Computed values

[r2SCAN+rVV10] tetragonal CuAgCoTi (P4mm, #99), at 6 GPa: DOS within ~0.2 eV of E_F = 0.857 states/eV per atom, mean carrier speed at the Fermi energy = 2.322 10⁵ m/s
[TM] tetragonal Ga3NSb2 (I-4m2, #119): DOS within ~0.2 eV of E_F = 0.306 states/eV per atom
[rev-vdW-DF2] hexagonal Ru5W3 (P-6m2, #187): DOS within ~0.2 eV of E_F = 0.903 states/eV per atom
[BEEF-vdW] rhombohedral GeSi6C (R3m, #160), +2.4% uniaxial strain along [1-100]: DOS within ~0.2 eV of E_F = 0.041 states/eV per atom, strain energy = 4.972 meV atom⁻¹, uniaxial stress σ (positive in tension) = 3.614 GPa
[HSE06] rhombohedral Y2TbSi6 (R-3m, #166) (remark: not the ground state): DOS within ~0.2 eV of E_F = 0.526 states/eV per atom, near-E_F spin polarization = 0.90 %, max. atomic spin moment m_s = 6.060 Bohr magnetons
[HSE06] tetragonal WTaGe (P4/nmm, #129): DOS within ~0.2 eV of E_F = 0.537 states/eV per atom
[r2SCAN+rVV10] trigonal WVS2Te2 (P3m1, #156), on the lattice of NbWS2Te2: DOS within ~0.2 eV of E_F = 0.145 states/eV per atom, near-E_F spin polarization = 64.74 %, max. atomic spin moment m_s = 1.088 Bohr magnetons
[r²SCAN] rhombohedral Sn2NiBa (R-3m, #166), on the lattice of BaPdSn2: DOS within ~0.2 eV of E_F = 0.401 states/eV per atom, mean carrier speed at the Fermi energy = 5.409 10⁵ m/s, direction-averaged ω_p = 3.533 eV, intraband plasma energy for polarisation parallel to the basal plane = 3.954 eV, bare c-axis plasma frequency ω_p,c = 2.484 eV, ρ × λ (directional average) = 24.09 10⁻¹⁶ Ω m²
[mBEEF] trigonal GeSiC (P3m1, #156), -3% uniaxial strain along [0001], other dimensions held: DOS within ~0.2 eV of E_F = 0.164 states/eV per atom
[vdW-DF2] rhombohedral ZnIr2Y (R3m, #160), on the lattice of YCo2Zn: DOS within ~0.2 eV of E_F = 0.888 states/eV per atom, mean carrier speed at the Fermi energy = 2.699 10⁵ m/s
[HSE06] Ag2Zn4AlSi (P-6m2): DOS within ~0.2 eV of E_F = 0.261 states/eV per atom
[HSE06] A15 tungsten (remark: doubtful): DOS within ~0.2 eV of E_F = 0.160 states/eV per atom